Calculated properties

RbMgTlF4 [I4mm], -2.4% biaxial strain in the (001) plane; r2SCAN+D4; energy relative to the unstrained cell: 6.858 meV/atom; mean in-plane stress, positive in tension: -2.977 GPa
beta-tin [I4₁/amd], -2% biaxial strain in the (110) plane; GFN1-xTB (tight binding); energy relative to the unstrained cell: 11.10 meV/atom; mean in-plane stress, positive in tension: -3.682 GPa
SrPbHf2O6 [Imm2], +2% uniaxial strain along [001], other dimensions held; MACE-MPA-0 (machine-learned potential); energy relative to the unstrained cell: 4.626 meV/atom; uniaxial stress, positive in tension: 5.053 GPa
zirconium germanate [Cmmm], +1.6% biaxial strain in the (010) plane; rigid-ion Morse (force field); energy relative to the unstrained cell: 12.54 meV/atom; mean in-plane stress, positive in tension: 10.93 GPa
Zn2STe [P3m1], +1.5% uniaxial strain along [0001]; LDA; energy relative to the unstrained cell: 1.706 meV/atom; uniaxial stress, positive in tension: 1.545 GPa
MoPt₄ [I4/m], +1% biaxial strain in the (001) plane, other dimensions held; PET-OMat-S (machine-learned potential); energy relative to the unstrained cell: 5.257 meV/atom; mean in-plane stress, positive in tension: 5.262 GPa
Ca₄AsSbO [I4mm], -0.8% biaxial strain in the (100) plane; LDA; energy relative to the unstrained cell: 1.142 meV/atom; mean in-plane stress, positive in tension: -1.037 GPa
Si5C3Ge2 [I-4m2], +1.6% biaxial strain in the (001) plane; r2SCAN-L (remark: doubtful); energy relative to the unstrained cell: 3.750 meV/atom
CdSbO2F [P21/m], -0.5% biaxial strain in the (100) plane; SevenNet-l3i5+D3(BJ) (machine-learned potential); energy relative to the unstrained cell: 0.313 meV/atom; mean in-plane stress, positive in tension: -0.646 GPa
BeSe [P42/mnm], +2% uniaxial strain along [001]; GFN1-xTB (tight binding); energy relative to the unstrained cell: 3.708 meV/atom; uniaxial stress, positive in tension: 3.281 GPa
chalcopyrite cadmium silicon arsenide [I-42d], +3% shear strain between [110] and [001]; MACE-MPA-0 (machine-learned potential); energy relative to the unstrained cell: 2.286 meV/atom; shear stress: 0.982 GPa
InGa₃PAs₃ [R3m], +3% uniaxial strain along [1-100]; GAM; energy relative to the unstrained cell: 5.923 meV/atom; uniaxial stress, positive in tension: 2.599 GPa
Ga₂NAs [P-4m2], +3% shear strain between [110] and [001]; r²SCAN; energy relative to the unstrained cell: 3.461 meV/atom; shear stress: 2.265 GPa
BiSAt [P2₁/m], +4.5% uniaxial strain along [100], other dimensions held; PET-MAD-S 1.6+D3(BJ) (machine-learned potential); energy relative to the unstrained cell: 3.468 meV/atom; uniaxial stress, positive in tension: 0.648 GPa
Na₂LaBiTeS₃ [Pm], +1% uniaxial strain along [001], other dimensions held; LDA; energy relative to the unstrained cell: 0.692 meV/atom; uniaxial stress, positive in tension: 0.795 GPa
wurtzite beryllium telluride, +0.75% biaxial strain in the (11-20) plane; vdW-DF3-opt1; energy relative to the unstrained cell: 0.903 meV/atom; mean in-plane stress, positive in tension: 1.016 GPa
europium dicarbide [I4/mmm], +1% biaxial strain in the (001) plane; PET-OMat-S (machine-learned potential); energy relative to the unstrained cell: 1.534 meV/atom; mean in-plane stress, positive in tension: 1.458 GPa
GaAlB₃N₅ [R3m], +1.5% biaxial strain in the (0001) plane, other dimensions held; SevenNet-l3i5 (machine-learned potential); energy relative to the unstrained cell: 7.039 meV/atom; mean in-plane stress, positive in tension: 9.108 GPa
WInO₄ [P2₁/c], -1.2% uniaxial strain along [100]; SevenNet-0 (machine-learned potential); energy relative to the unstrained cell: 0.448 meV/atom; uniaxial stress, positive in tension: -0.677 GPa
Zn₂GaPN₄ [I-4], +2% biaxial strain in the (001) plane; r2SCAN+D4; energy relative to the unstrained cell: 6.495 meV/atom; mean in-plane stress, positive in tension: 4.846 GPa
KRbMg3GeP4 [P2], +1.2% uniaxial strain along [001]; PET-MAD-S 1.6+D3(BJ) (machine-learned potential); energy relative to the unstrained cell: 0.364 meV/atom; uniaxial stress, positive in tension: 0.396 GPa
Ti₃Mo₂ [R-3m], +2% biaxial strain in the (0001) plane; MACE-MPA-0 (machine-learned potential); energy relative to the unstrained cell: 9.840 meV/atom; mean in-plane stress, positive in tension: 4.975 GPa
LaPdMnGe₂ [I-4m2], -1% biaxial strain in the (110) plane; SevenNet-0 (machine-learned potential); energy relative to the unstrained cell: 1.230 meV/atom; mean in-plane stress, positive in tension: -1.008 GPa
InAlN₂ [R3m], +0.8% biaxial strain in the (10-10) plane; GGA-PBEsol; energy relative to the unstrained cell: 1.544 meV/atom; mean in-plane stress, positive in tension: 2.458 GPa
RbK₂ReO₄ [I-4], -0.8% biaxial strain in the (001) plane; r2SCAN+rVV10; energy relative to the unstrained cell: 0.645 meV/atom; mean in-plane stress, positive in tension: -0.643 GPa
Al₅P₃Sb₂ [R3m], -4.5% biaxial strain in the (10-10) plane, other dimensions held; PET-OMat-S (machine-learned potential); energy relative to the unstrained cell: 52.27 meV/atom; mean in-plane stress, positive in tension: -8.289 GPa
TaCr2 [Fd-3m], +1% uniaxial strain along [111]; PET-OMAD-S (machine-learned potential); energy relative to the unstrained cell: 0.416 meV/atom; uniaxial stress, positive in tension: 0.962 GPa
LaRhP [I4₁md], -1.6% uniaxial strain along [110]; MACE-MPA-0 (machine-learned potential); energy relative to the unstrained cell: 1.556 meV/atom; uniaxial stress, positive in tension: -1.534 GPa
RuPtO4 [Cmmm], -1.2% biaxial strain in the (001) plane; HISS; energy relative to the unstrained cell: 4.865 meV/atom; mean in-plane stress, positive in tension: -6.377 GPa
titanium nitride, +1.2% biaxial strain in the (111) plane; MACE-MPA-0 (machine-learned potential); energy relative to the unstrained cell: 3.874 meV/atom; mean in-plane stress, positive in tension: 5.382 GPa
Ag₂B₂TeS₂Se [C2], +3.6% biaxial strain in the (001) plane, other dimensions held; r²SCAN; energy relative to the unstrained cell: 22.66 meV/atom; mean in-plane stress, positive in tension: 5.035 GPa
SnSe2O6 [P21/c], -2.4% biaxial strain in the (100) plane; r²SCAN; energy relative to the unstrained cell: 3.015 meV/atom; mean in-plane stress, positive in tension: -1.413 GPa